DFT results

According to r2SCAN+D3(BJ)-ATM, CdGe2O5 (space group P-1) has a mean atomic volume of 11.1 Å³ per atom.